formula	symmetry	method	result
tetragonal CsHf2OTe2	P4/mmm, No. 123	r2SCAN+rVV10	net spin moment 0.00 μ_B/atom
NH4Cd2F5	Pmmn	r2SCAN+rVV10	modulus of elasticity in shear 24 GPa; Young modulus 66 GPa
HfGe2O6	C2/c	DFT-HSE06	net spin moment 0.00 μ_B/atom
orthorhombic ScPtGe	Pnma, No. 62	DFT-r2SCAN	incompressibility 148 GPa